DFT results

r2SCAN predicts that VMoC (P4/nmm) has a net magnetic moment μ of 0.0 μB/atom.
r2SCAN gives Mg6Ga2O9 (magnesium gallium oxide) (#12) (NM calculation) a calculated band gap of 3.2 eV.
r2SCAN+U gives Fe11O16 (iron oxide) (#9) a maximum on-site magnetic moment of 3.96 μ_B, a μ_0M_s of 0.55 T and an energy by which FM order is favored over the best competing order of -225 meV per magnetic atom.
r2SCAN predicts that the Mn-Fe-Sn compound Mn2FeSn (#123) has a bulk modulus B0 of 92 GPa.
r2SCAN+rVV10 predicts that NiPtS2 (nickel platinum sulfide) (#6) has a formation enthalpy of -0.5 eV per atom.
r2SCAN predicts that BaCrMoTe4 (barium chromium molybdenum telluride) (#2) (remark: the magnetic order is undecided) has a net magnetic moment μ of 0.5 μB/atom.
r2SCAN+rVV10 predicts that HgCd2BeTe4 (P21) has a mean atomic volume of 31 Å³ per atom.
HSE06 gives the Co-Zn-Sn compound CoZn2Sn (#136) a calculated band gap of 0.0 eV.
r2SCAN gives Ca2Ru2O7 (Fd-3m) a mean atomic volume of 12 Å³ per atom.
r2SCAN predicts that the SnInMn4MoNb(100) surface (#123) has an E_surf of 1.4 J/m2.
r2SCAN+rVV10 gives YAu3P2 (yttrium gold phosphide) (#8) a net magnetic moment μ of 0.0 μB/atom.
r2SCAN gives the Li-Fe-Ga compound LiFe2Ga4 (#123) a mean atomic volume of 14 Å³ per atom.
r2SCAN gives Zr2RuIrB4 (zirconium ruthenium iridium boride) (#31) a formation enthalpy of -0.8 eV per atom.
HSE06 gives NaCrTe2 (sodium chromium telluride) (#194) a calculated band gap of 0.7 eV.
r2SCAN predicts that LuNiGe3 (lutetium nickel germanide) (#65) has a net magnetic moment μ of 0.0 μB/atom.
r2SCAN gives BaScF (barium scandium fluoride) (#15) a ρ_calc of 3.71 g/cm³, a formation energy with respect to competing phases of 52 meV/atom, a cohesive energy of the solid of 4.35 eV per atom and a total density of states (TDOS) at EF of 0.35 per eV per atom.